Simulation summary

At the rev-vdW-DF2 level, the band of the symmetric N-H stretch of weakly hydrogen-bonded NH2 bonded to Si (4 modes per cell) at the reacting site before the step N-MoF5* + N2H4 → N-MoF4(NHNH2)* + HF (earlier: MoF6 binds at N-H and loses F as HF; one surface proton had also moved) on (0001) face of beta-Si$_3$N$_4$ carrying 6.0 NH$_2$ sites and 6.0 NH sites per nm² (simulation cell of 1.5 nm²) (remark: not checked against measurements) shows an out-of-plane IR intensity per cell of 25 km/mol. At the PBEsol level, the band of the umbrella of GeH3 bonded to Ge (one mode per cell) at the reacting site after the step GeH4(g) → GeH3* + H* (at the two atoms of one dimer (bare Si and bare Ge)) on Si(001)-(2×1) slab with the remaining surface sites passivated by hydrogen (simulation cell of 2.4 nm²) (remark: not checked against measurements; the product may have lower forms) shows an out-of-plane IR intensity per cell of 93 km/mol. At the PBEsol level, the band of the rock of CH3 bonded to Si (2 modes per cell) at the reacting site after the step O-H* + SiMe2(NMe2)2 → O-SiMe(NMe2)2* + CH4 on OH-terminated α-cristobalite SiO$_2$(101) with 4.9 single Si-OH groups per nm² (simulation cell of 1.6 nm²) (remark: not checked against measurements; the product may have lower forms; rough, from few k-points) shows a per-cell infrared absorption intensity summed over x and y in the surface plane of 170 km/mol. At the r²SCAN+rVV10 level, the band of the antisymmetric Hf-N stretch of N bonded to two C and Hf (mixed with the rock of CH3 bonded to N; 2 modes per cell) at the reacting site after the step Ge-H* + Hf(NMe2)4 → Ge-Hf(NMe2)3* + HNMe2 on H-terminated Ge(100)-(2×1) (one H per dimer atom) (simulation cell of 1.3 nm²) (remark: not checked against measurements; this method's intensities are noisy on Si and Ge, and weak ones by twofold or more; the product may have lower forms) shows an out-of-plane IR intensity per cell of 1.1 km/mol.